DFT results

Formula; Symmetry; System; Functional; Remark; Result
InGaZnO4 (amorphous, low density, 5.53 g/cm³); -; O atom (neighbours Ga at 1.89 Å (which has 5 O), Zn at 2.02 Å (4 O), In at 2.04 Å (5 O)), defect-free, quenched sample 7; DFT-r2SCAN; "not checked against measurements; a learned potential made the glass"; initial-state contribution to the O 1s binding energy shift from the average over O atoms in the defect-free film -0.03 eV
gaseous MgEt(NH2); -; name: amido(ethyl)magnesium; ωB97X-D3(BJ); -; "center–ligand internuclear distance R(Mg–C) 2.091 Å; Mg–N interatomic distance 1.897 Å; C–Mg–N angle 180 degrees"
BPSG dielectric containing three boron and two phosphorus atoms per 14 silicon atoms (represented by Si28B6P4O75); -; reaction P-O + H2O → P-OH + H-O of one molecule with one P-O bond, lowest found in a search over such bonds; r²SCAN+rVV10; "this method missed its lab check on reaction energies; the glass is a bond-switching model"; energy change on reaction, starting from the free gas and the gas-free glass (negative when favoured) -0.76 eV
cubic GaPt; P213; r2SCAN structure; DFT-PBEsol; -; ρ₀ × λ, isotropic constant electron mean free path 26.0 ×10⁻¹⁶ Ω m²
tetragonal ditungsten nitride; I41/amd; Ta interstitial defect; PBEsol on r²SCAN geometries; "not checked against measurements; the host's order may not be its lowest; it pushes an atom of W off its site"; E_sol(Ta) vs. bulk Ta 7.59 eV
cubic InIrLi2; F-43m; -; PBEsol + Boltzmann transport; the same calculation in r2SCAN missed its lab check; "electron mean free path at 295 K, ρλ/ρph 15.3 nm; current-weighted electron mean free path at 295 K 16.4 nm"
interstitial O in amorphous In-Ga-Zn oxide (In:Ga:Zn = 3:2:1); -; at a site where it rests at charge 0 as a peroxide ion, with O bonded to Ga at 1.89 Å, Ga at 2.06 Å, and O bonded to Ga at 2.08 Å, In at 2.15 Å, In at 2.34 Å, Fermi level at the conduction band minimum, against ½O2; HSE06 (relaxed in HSE06); "a learned potential made the glass; not checked against measurements, and a related check on crystals missed; one site in one model"; "E_f (q = 0) 0.90 eV; E_f (q = -1) 0.46 eV; E_f (q = -2) -0.45 eV"
the aqueous equilibrium [Pb(H2O)6]²⁺ + HPO4²⁻ ⇌ [Pb(HPO4)(H2O)3] + 3 H2O; -; ligand, in any protonation state: phosphate; LC-ωPBE-D3(BJ)/SMD//B3LYP-D4 with no outer waters; "the same calculation in ωB97M-V/SMD missed its lab check; the method's mean absolute error on like measurements is 8.8 log units"; log K for binding at 25 °C 16.5
the gas-phase reaction BH2(tBu) → BH3 + Me2C=CH2; -; -; r²SCAN-D4//PBE0-D3(BJ); not checked against measurements; ΔrH(298 K) 117.1 kJ/mol
c-[C(CH2CH3)CH2CH2CH2CH] adsorbed on CoSi2(111) with Si termination; -; -; optB88-vdW//rev-vdW-DF2; the same calculation in rev-vdW-DF2 missed its lab check on binding energies; "harmonic free energy of adsorption at 10 Pa and 200 °C 0.44 eV; harmonic free energy of adsorption at 10 Pa and 300 °C 0.69 eV; harmonic free energy of adsorption at 10 Pa and 400 °C 0.94 eV"
the reaction CH3NCH* → CH3NC* + H* on Mo(321); -; -; rev-vdW-DF2; -; "C–H distance in the transition state, breaking bond 1.48 Å; magnitude of the TS imaginary frequency with the slab atoms held fixed 851 cm⁻¹; Bader charge on the adsorbate in the transition state (net) -1.27 e; zero-point energy contribution to the forward activation barrier -0.17 eV"
thin TiN layer, melted and quenched, on top of an fcc-Ir(110) surface; -; layer of 45 atoms per nm², mean of 2 samples, 125 Å² surface cell; PBEsol + SOC + Boltzmann transport; "the same calculation in r2SCAN missed its lab check; a learned potential made the layer; so thin a layer can crystallize, which makes the result depend on the cell"; "1 − p, with p the Fuchs specularity parameter (0 for specular reflection) 0.664; ⟨Δρ·d⟩ per surface, average over current directions, thick film 4.88 μΩ cm nm; (ρ − ρ_bulk)·d per surface of a thick film, current parallel to [1-10] 4.00 μΩ cm nm; (ρ − ρ_bulk)·d per surface of a thick film, current parallel to [001] 5.76 μΩ cm nm"
amorphous indium gallium zinc oxide with an atomic ratio of In:Ga:Zn = 5:1:3; -; O atom (neighbours Zn at 1.91 Å (which has 4 O), Zn at 2.00 Å (4 O), Zn at 2.03 Å (5 O), In at 2.12 Å (5 O)), defect-free, quenched sample 1, 1 eV broadening, energy scale calibrated to ZnO's measured peak; r²SCAN with a full core hole; "not checked against measurements; a learned potential made the glass"; "maximum cross-section σ_max of the 1st of 2 O K-edge absorption peaks 1.03 Mb; O K-edge XAS peak cross-section (peak 2 of 2) 0.50 Mb"
reaction CpH* → (Cp)* + H* on Sc/Si-terminated ScSi(010) (axes c < a < b); -; -; harmonic transition-state theory on r²SCAN+rVV10//rev-vdW-DF2; the same calculation in rev-vdW-DF2 missed its lab check on barriers; "log10(k1/s⁻¹), forward step, T = 200 °C 10.8; log10(k1/s⁻¹), forward step, T = 300 °C 11.2; log10(k1/s⁻¹), forward step, T = 400 °C 11.5; base-10 logarithm of the per-site reverse rate constant in s⁻¹ at 300 °C and unit coverages 1.4; log₁₀ of the surface reaction probability per collision from the gas phase at 300 °C 0.0"
4H-silicon carbide; -; Si-site As complexed with a N interstitial defect, 4H polytype, charge +1, spin 1/2, on the quasi-cubic site of Si, about C1 symmetry; r²SCAN on HSE06 geometries; -; "total net spin on arsenic atoms 0.00 electrons; total net spin on carbon atoms 0.83 electrons; total net spin on nitrogen atoms 0.08 electrons; total net spin on silicon atoms 0.09 electrons"
In-Lu co-doped wurtzite AlN with 4.17% In and 4.17% Lu on the cation sites; -; stress-free, one quasi-random Al44In2Lu2N48 cell; DFT (LDA); the same calculation in r2SCAN+rVV10 missed its lab check; thickness coupling coefficient kt² 8.6 %
Mo_Al in Al3Ti(110) (Al-terminated, top-plane site); -; -; BEEF-vdW on rescaled rev-vdW-DF2 geometries; the same calculation in rev-vdW-DF2 missed its lab check on pure metals; "E_sub (Mo replacing Al, solid Mo and Al as references) 1.84 eV; energy of segregation from the corresponding site 5.4 Å deep to this site (negative if favorable) 0.59 eV"
fluorinated (-111) surface of monoclinic HfO2 with 18.3 fluorine atoms per square nanometer; -; one impact of a neutral 25 eV H atom, incident along the normal, on a line that passes 1.14 Å from F 1.0 Å above the top and 1.30 Å from Hf 0.5 Å below the top, slab at 0 K, depths below the host's highest atom, negative above it; r²SCAN molecular dynamics; one trajectory, not a mean; r(projectile–nearest atom) at t = 42.8 fs 2.87 Å
h-BN-like Al0.67Sc0.33N with 16.7% Ga substitution on the cation sublattice, layers constrained to be planar; -; clamped to the wurtzite phase's (0001) plane at -3% biaxial strain, one quasi-random Al24Sc16Ga8N48 cell; DFT (LDA); not checked against measurements; energy above the wurtzite film 460.3 meV per formula unit
the reaction CHCHCH* → CHCHC* + H* on Al-terminated RuAl(100); -; -; RPBE//rev-vdW-DF2; not checked against measurements; ΔrE for separately adsorbed species 0.84 eV
gaseous LaCl3(NHMe2); -; name: trichloro(dimethylamine)lanthanum; ωB97M-V//ωB97X-D3(BJ); -; "cation ΔE_relax (neutral geometry → loosely bound fragments) -1.81 eV; energy of the optimised anion relative to the vertically formed anion -0.51 eV"
CNH2 on the Al-terminated (001) surface of θ-phase CuAl2; -; -; optB88-vdW//rev-vdW-DF2; the same calculation in rev-vdW-DF2 missed its lab check; energy of formation from CH4(g), NH3(g) and H2(g) 1.62 eV
post-reaction complex of the ligand exchange Nb(CH3O)5 + Al(CH3)3 → Nb(CH3O)4(CH3) + Al(CH3O)(CH3)2 in the gas phase; -; singlet; ωB97M-V//ωB97X-D3(BJ); not checked against measurements; ΔH(298 K) relative to separated reactants -188.7 kJ/mol
one fluorine atom incorporated on the cobalt sublattice of CoAl at 0.2 Å below the Al/Co-terminated (110) face; -; F relaxes off the site; RPBE on rescaled rev-vdW-DF2 geometries; "the same calculation in rev-vdW-DF2 missed its lab check on pure metals; run without spin, though it may be magnetic"; "substitution energy with F referenced to HF(g) − ½ H2(g) and Co to ferromagnetic bulk Co -0.47 eV; energy of segregation from the corresponding site 4.1 Å deep to this site (negative if favorable) -3.25 eV"